diffusion of Ti in the plane of the coincidence interface of Cu(111) with Si-terminated 3C-SiC(111), 13:9 coincidence cell, rotation angle 13.9°, SiC strained by -1.4% and -1.4%
functional: DFT-PBEsol
remark: the same calculation in r2SCAN missed its lab check; an idealized interface
relative energy of substitutional Ti, referenced to the most stable Ti state there: 0.00 eV
excess energy of the Ti_Cu–V_Cu defect complex over the most favorable Ti state there: 1.02 eV